First-principles data

## monoclinic HfO2 [P2_1/c], tellurium incorporated on the oxygen sublattice, 3-fold Hf-coordinated O site, mean distance 2.08 Å, total magnetic moment 0 μB for q = +2 and 1 μB for q = +1
DD-r2SCAN results
remark: it has rearranged away from the named sites; a lower electronic state was found; one charge is never the lowest (negative U); the host also self-traps holes; such barriers missed their lab check, and real ones can be far lower
Eb,p (classical, CC diagram, q = +1 before capture): 0.83 eV
Eb (Marcus), hole capture, q = +1: 0.39 eV